DFT results

| Compound | Symmetry | Method | Result |
|---|---|---|---|
| Cu3AsSeS3 | R3m | DFT (LDA) | heat of formation -0.29 eV/atom |
| MgCO3 | P321 | GW (G0W0 from r2SCAN) | calculated band-gap energy 8.45 eV |